{"formula": "clean Mo(110)", "case": "band of the Si-H stretch of SiH bonded to four Mo (one mode per cell) at the reacting site after the step SiH2* → SiH* + H* (earlier: SiH4 dissociates at its bond to H, then the fragment gives H to the face), slab model with a cell area of 1.1 nm²", "xc": "r2SCAN+rVV10", "remark": "not checked against measurements; the product may have lower forms", "integrated IR absorption intensity per cell, polarised along the surface normal [km/mol]": 34}